Calculated properties

r2SCAN predicts that hexagonal Pt-Ga compound PtGa (11-21) (P6/mmm) has a surface energy of 1.28 J/m².